Within PBEsol+DMFT, C12H12Br4CuN2 [P-1] is found to have a highest long-lived on-site d-electron moment in the paramagnetic (PM) phase of 0.048 μ_B, a max. instantaneous d moment of 0.348 μ_B and a quasi-particle mass in units of the bare band mass of 1.014.

Within PBEsol+DMFT, Fe<sub>6</sub>GaGe [P4/mmm] (+3% biaxial strain in the (001) plane) is found to have a highest long-lived on-site d-electron moment in the paramagnetic (PM) phase of 2.017 μ_B and a max. instantaneous d moment of 2.428 μ_B.

MgSc<sub>2</sub>TiO [P4/mmm] (on the lattice of MgSc2ZrO) was studied in PBEsol+DMFT, where its highest long-lived on-site d-electron moment in the paramagnetic (PM) phase equals 0.740 μ_B, its max. instantaneous d moment equals 1.847 μ_B and its quasi-particle mass in units of the bare band mass equals 1.528.

Co<sub>7</sub>Ag [Fmm2] (+3% biaxial strain in the (001) plane) was studied in PBEsol+DMFT, where its highest long-lived on-site d-electron moment in the paramagnetic (PM) phase equals 0.969 μ_B, its max. instantaneous d moment equals 1.668 μ_B and its quasi-particle mass in units of the bare band mass equals 2.587.